DFT results

crystal & symmetry & system & theory & result \\
\hline
Ge4PbC3 & P3m1 & on the lattice of Ge4SnC3 & GFN1-xTB (tight binding) & density of electronic states g(E) within roughly 0.2 eV on either side of the Fermi level 0.135 states/eV per atom \\
tetragonal ordered ScAl$_{0.5}$Ga$_{0.5}$ & No. 123 & - & GGA-PBEsol & directionally averaged resistivity–mean free path product 19.40 10⁻¹⁶ Ω m²; ρλ figure of merit for basal-plane transport 19.41 10⁻¹⁶ Ω m²; ρ$_{0λ}$ along c 19.39 10⁻¹⁶ Ω m²; VRH Poisson's ratio 0.295; longitudinal sound speed in the polycrystalline material 5.625 km s⁻¹; transverse wave speed c$_T$ in a polycrystalline solid 3.032 km s⁻¹ \\